Simulation summary

formula & case & theory & remark & net Bader charge of the O atom [e] \\
\hline
N site occupied by O in a stack of amorphous HfO$_{2}$ between two TiN(001) contacts & N = 8.6×10¹³ cm⁻², inside the electrode at 4.2 Å from interface 1, first shell of 6 Ti & LAK & one site in one model & -1.48 \\